Simulation summary

Calculations on an O atom (bonded to 2 Ga and 1 Zn; 3.94 Å from the defect) at an O vacancy holding two H (charge +2; as one H on metal and a hydroxyl; the missing O was bonded to 3 In and 1 Zn; nearest metals In at 1.8 Å, Zn at 2.0 Å, In at 2.4 Å, In at 2.6 Å and Ga at 3.5 Å) in amorphous InGaZnO4 with DFT-r2SCAN (remark: not checked against measurements; a learned potential made the glass; includes a lasting rearrangement of the glass; without the cell's charged background, about 0.2 eV higher per unit of positive charge; with the core hole its sign may differ) yield an initial-state contribution to the O 1s binding energy shift from the average over O atoms in the defect-free film of -0.10 eV and a defect-induced initial-state shift in the O 1s binding energy of the same atom of -0.06 eV.